crystal & space group & system & theory & ε⊥ (normal to the (0001) plane) [%] \\
\hline
rhombohedral NbTi4Zr2N7 & R-3m, #166 & (0001) in-plane biaxial strain of +1.5% & PBE & -1.206 \\
hexagonal Ag3Ca3SbPAs & P-6, #174 & (0001) in-plane biaxial strain of -0.5% & PBEsol & 0.396 \\
rhombohedral Mg6As3Bi & R-3m, #166 & (0001) in-plane biaxial strain of -1.5% & PBEsol & 1.786 \\
rhombohedral Zn2GeHfO6 & R3, #146 & (0001) in-plane biaxial strain of +1.6% & PBEsol & -1.394 \\
trigonal SnHfO4 & P-3m1, #164 & (0001) in-plane biaxial strain of -2% & PBE+D3(BJ) & 1.309 \\
rhombohedral Sn3GeTe3Se & R3m, #160 & (0001) in-plane biaxial strain of -2% & PBEsol & 2.691 \\
trigonal TiWSSe3 & P3m1, #156 & (0001) in-plane biaxial strain of +3% & PBE+D3(BJ) & -1.167 \\
rhombohedral Mo6W & R-3, #148 & (0001) in-plane biaxial strain of -1% & PBEsol & 1.053 \\
rhombohedral VFeO3 & R3c, #161 & (0001) in-plane biaxial strain of +1.5% & r²SCAN & -1.492 \\
rhombohedral HgK4CS & R3m, #160 & (0001) in-plane biaxial strain of +1% & PBEsol & -0.387 \\
wurtzite H4NF & - & (0001) in-plane biaxial strain of -0.5% & LDA & 0.667 \\
Ga2SeS & P-6m2 & -1.2% biaxial strain in the (0001) plane & r2SCAN+rVV10 & 0.615 \\